Calculated properties

## gaseous WO2(OMe), name: methoxodioxotungsten
binary-encounter-Bethe (BEB) theory on G0W0 levels//ωB97X-D3(BJ) results
remark: not checked against measurements
k_ion (Maxwellian electrons, kBT = 2 eV): 2.2e-16 m³/s
k_ion (Maxwellian electrons, kBT = 3 eV): 2e-15 m³/s
k_ion (Maxwellian electrons, kBT = 5 eV): 1.4e-14 m³/s
k_ion (Maxwellian electrons, kBT = 10 eV): 7.8e-14 m³/s

## Ru grain boundary diffusion along the Σ9 (221)[1-10] symmetric tilt boundary in fcc Ir
DFT-PBEsol results
remark: the same calculation in r2SCAN missed its lab check
Arrhenius activation energy for diffusion along [1-10], including any point-defect formation term: 3.17 eV
Arrhenius activation energy for diffusion along [11-4], including any point-defect formation term: 3.36 eV

## amorphous SiBCN (hydrogen content 8 at.%, cell composition Si28B24N54C8H10), reaction B-C + HBr → B-Br + H-C of one molecule with one B-C bond, at one 1.61 Å bond picked for a low transition state and for a low product, with the attacked B bonded to 2 N and 1 C, and the leaving C to 4 B at angles of 109°, 111° and 118° to the bond, with the molecule beside it, before it reacts
r2SCAN+rVV10 results
remark: the glass is a bond-switching model
B(attacked)–C(leaving) distance: 1.61 Å
B···Br separation of the attacked centre and the guest molecule's Br: 4.92 Å
r(Br_mol···H_transferred): 1.53 Å
interatomic distance between the departing C and the migrating H: 6.50 Å

## HfZrO4 (space group No. 7), (W_Hf + H_i) complex, polar orthorhombic phase, Hf and Zr in alternate (001) planes, charge +1, C1 symmetry, atom: the defect's H, with 1 O, 1 W and 1 Zr as neighbours
DFT-r2SCAN results
largest wavenumber from the one-atom partial Hessian (rest of the lattice frozen): 3461 cm-1
middle principal Einstein frequency of the atom with the rest of the lattice held fixed: 986 cm-1
lowest principal Einstein frequency of the atom with the rest of the lattice held fixed: 778 cm-1

## HF2⁻ attack cleaving the Si–O bond of Si(CH3)2–O in the cyclic cluster Si(CH3)2O(SiH2O) modelling a low-k organosilicate, in aqueous solution, 3 further explicit waters, etchant at 1 mol/L, associative path
r2SCAN-D4/SMD//B3LYP-D4 results
remark: this method missed its lab check
free energy of the pre-reaction complex with respect to the isolated reactants at 25 °C: 27.3 kJ mol⁻¹
free energy of TS1 (Si–F formation with H transfer) relative to the isolated reactants at 25 °C: 30.0 kJ mol⁻¹
G_rel of the intermediate (adduct, 25 °C, separated reactants as reference): 2.5 kJ mol⁻¹
relative Gibbs energy of the post-reaction complex (25 °C, separated reactants as zero): -85.6 kJ mol⁻¹

## Nb (space group No. 229), Ag_i diffusion
PBEsol on r2SCAN geometries results
remark: the same calculation in r2SCAN missed its lab check
highest saddle-point energy relative to the substitutional solute: 4.15 eV

## HfC (space group No. 225), In_i diffusion
DFT-r2SCAN results
Bader charge on In in the most stable configuration: -0.32 e
m_In, lowest-energy state: 0 μ_B
defect relaxation volume in the ground state: 25.1 Å3
shortest In-C distance in the lowest-energy state: 2.22 Å
shortest In-Hf distance in the lowest-energy state: 2.57 Å

## O vacancy near the interface of a HfO2 and SiO2 bilayer on Si(110), HfO2 outermost, 0.4 Å into the amorphous SiO2 from interface 3, the second interface of SiO2 with HfO2, total charge 0, reaction: Si-Si + H2 → Si-H + H-Si
DFT-HSE06 results
remark: one path at one site in one model; the reactants have a lower arrangement; not checked against measurements
Ea (forward): 2.28 eV
reaction energy, ΔE: -0.25 eV

## O-site C with added F close to the a-HfO2/a-InGaZnO4 interface, 6.1 Å into the amorphous InGaZnO4 from interface 1
HISS results
remark: one site in one model; includes a wider rearrangement of the stack; an unsure charge correction; not checked against measurements
passivation reaction energy referenced to F2 molecules, with the Fermi level at mid-gap of amorphous InGaZnO4 (negative = exothermic): -2.17 eV
reaction energy of passivation by HF with release of 1/2 H2, Fermi level at midgap of amorphous InGaZnO4 (negative = exothermic): 0.87 eV

## Pd2Al3 (space group No. 164), isolated [2-1-10] nanowire with a diameter of 0.76 nm, made, 12 atoms per repeat, as Al7Pd5, 300 K, current along the wire
PBEsol + non-self-consistent spin-orbit coupling on rescaled r2SCAN geometries results
remark: not checked against measurements; partly reconstructed from the ideal cut
ballistic conductance at -0.2 eV relative to the Fermi level: 2.67 G₀
ballistic conductance at -0.1 eV relative to the Fermi level: 2.30 G₀
ballistic conductance at +0.1 eV relative to the Fermi level: 3.33 G₀
ballistic conductance at +0.2 eV relative to the Fermi level: 3.09 G₀

## h-BN-like bulk AlN (layers kept flat) with 8.33% cation-site Si and 8.33% anion-site C substitution, stress-free, one quasi-random Al44Si4C4N44 cell
r2SCAN+rVV10 results
effective coordination number of aluminum: 4.6
mean bond distance of Al to its bonded neighbours: 1.948 Å
effective coordination number of silicon: 4.1
mean bond distance of Si to its bonded neighbours: 1.837 Å
effective coordination number of nitrogen: 4.5
mean bond distance of N to its bonded neighbours: 1.938 Å

## a 3-atom Co cluster on bare AlN(10-10), unreacted with the surface
rev-vdW-DF2 results
remark: the same calculation in r2SCAN+rVV10 missed its lab check
energy of the non-flat (heaped or upright) geometry referenced to the flat-lying geometry: 1.46 eV

## β-Ga2O3 (space group C2/m), Hf on Ga's site next to Li on Ga's site, charge 0, spin 1/2, on the Ga site with 6 O at a mean 2.00 Å and the Ga site with 6 O at a mean 2.00 Å, about C1 symmetry, nucleus: Ga with 4 O at 1.80 to 1.88 Å, 3.3 Å from the atom with the most spin
r2SCAN on HSE06 geometries results
remark: the isotropic part lacks core polarization; in a test radical the isotropic part was over 25% off the all-electron value
⁶⁹Ga isotropic hyperfine coupling: -14.3 MHz
⁶⁹Ga anisotropic hyperfine parameter b (A∥ = a + 2b): 0.54 MHz

## Ti replacing Ni at the coincidence-site interface joining the (110) face of NiAl to a graphene bilayer, one solute atom per 1.04 nm², matched at 9:20 surface cells, rotated by 30°, graphene strained by 0.8% and -1.2%
r2SCAN+rVV10 results
remark: not checked against measurements; an idealized interface, with no sites tried inside the graphene
free-surface segregation energy from a substitutional site in bulk NiAl (negative if bound) (solute on the graphene fracture surface): 2.53 eV

## clean monoclinic ZrO2(-111) surface, band of the Mo-Cl stretch of Cl bonded to Mo (one mode per cell) at the reacting site after the step MoO2Cl2 → MoO2Cl* + Cl*, 1.3 nm² cell
r2SCAN+rVV10 results
remark: the product may have lower forms
mean length of the bonds involved in the stretch: 2.255 Å
bond-projected interatomic force constant in Cartesian coordinates: 14.6 eV/Å²
fraction of the band's vibrational character from the assigned motion: 70 %

## fluorinated anatase TiO2(101) bearing F at 5.2 terminal and 5.2 bridging sites per nm², C atom (bonded to H, O and 2 C) of intact adsorbed iPrOH, coverage 0.86 per nm²
HSE06 ΔSCF on r2SCAN+rVV10 geometries results
remark: not checked against measurements
ΔBE(C 1s) vs. gas-phase iPrOH C bonded to H, O and 2 C: 0.71 eV